DFT results

trigonal NpH3 [P-3m1, #164] by DFT-r2SCAN (remark: doubtful: the result may have an error that comes from the set-up or the analysis) → largest atomic spin magnetic moment 2.921 μB
SiPtGe [Pnma], on the lattice of SiCoGe by LAK → density of states within about 0.4 eV of the Fermi energy 0.177 states/eV per atom
tetragonal MnCoGe [I4mm, #107] by SevenNet-l3i5 (machine-learned potential) (remark: doubtful: it relaxed to a cell whose proportions differ from the given one's by over 8%; without LO-TO splitting) → highest optical phonon frequency at Γ 255 cm^-1
orthorhombic B4NP2As [Pmm2, #25] by DFT-PBEsol → incompressibility 184 GPa